Within DFT (r2SCAN), Cu5La (F-43m) is found to have an average DOS within approximately ±0.2 eV of the Fermi level of 0.490 states/eV per atom.
Within hybrid DFT (HSE06), MoNi7 (P-6m2) (-1% biaxial strain in the (0001) plane) is found to have an average DOS within approximately ±0.2 eV of the Fermi level of 0.556 states/eV per atom, a strain energy E_s of 2.992 meV per atom and an average in-plane stress (tensile positive) of -4.424 GPa.
Within DFT-PBEsol, Ni5Ta (P4/mmm) is found to have an average DOS within approximately ±0.2 eV of the Fermi level of 0.955 states/eV per atom, a spin polarization near E_F of -37.54 % and a max. atomic spin moment m_s of 0.446 Bohr magnetons.
Within mBEEF, Pt2Ti3Si4 (P3m1) is found to have an average DOS within approximately ±0.2 eV of the Fermi level of 0.815 states/eV per atom.
Within mBEEF, S2Sn3Te4 (P3m1) (uniaxial [11-20] strain of +4.5%, laterally clamped) is found to have an average DOS within approximately ±0.2 eV of the Fermi level of 0.228 states/eV per atom.
Within MS-B86bl, GeNbRu (P-6m2) is found to have an average DOS within approximately ±0.2 eV of the Fermi level of 0.477 states/eV per atom and an average v_F of 5.901 10⁵ m/s.
Ba2GaSe (Cmcm) was studied in DFT (r2SCAN), where its average DOS within approximately ±0.2 eV of the Fermi level equals 0.628 states/eV per atom.
CuO4Sc2 (I4/mmm) was studied in DFT (r2SCAN), where its average DOS within approximately ±0.2 eV of the Fermi level equals 0.088 states/eV per atom, its elastic modulus C11 equals 397.7 GPa, its elastic modulus C12 equals 222.0 GPa, its elastic modulus C13 equals 39.53 GPa, its elastic modulus C33 equals 316.6 GPa and its elastic modulus C44 equals -4.45 GPa.
Within AM05, CuGaHf (P-62m) is found to have an average DOS within approximately ±0.2 eV of the Fermi level of 0.292 states/eV per atom.
GaMg3Rh4 (P4/mmm) was studied in hybrid DFT (HSE06) (remark: doubtful), where its average DOS within approximately ±0.2 eV of the Fermi level equals 0.306 states/eV per atom.
BaIn6Si2 (P4/mmm) (at the lattice parameters of BaIn6Al2) was studied in r²SCAN+SOC, where its average DOS within approximately ±0.2 eV of the Fermi level equals 0.482 states/eV per atom.
Al2C3W5 (R-3m) was studied in rVV10+SOC, where its average DOS within approximately ±0.2 eV of the Fermi level equals 0.661 states/eV per atom.
Within DFT (LDA), MoSi4C5 (R3m) (+1% biaxial strain in the (0001) plane) is found to have an average DOS within approximately ±0.2 eV of the Fermi level of 0.133 states/eV per atom.
CGaHfMn (P-6m2) (ISPIN = 1) was studied in DFT (r2SCAN), where its average DOS within approximately ±0.2 eV of the Fermi level equals 0.822 states/eV per atom and its energy referenced to the solution from a ferromagnetic initial guess equals 468.6 meV per Mn atom.
Within DFT (r2SCAN), BaCu2P2 (P4/nmm) (ε_biax = -1.5% in the (001) plane) is found to have an average DOS within approximately ±0.2 eV of the Fermi level of 0.372 states/eV per atom and an average in-plane stress (tensile positive) of -2.184 GPa.
Within mBEEF, Rh5Ta3 (Cmmm) (ε_biax = +1.2% in the (010) plane) is found to have an average DOS within approximately ±0.2 eV of the Fermi level of 0.749 states/eV per atom.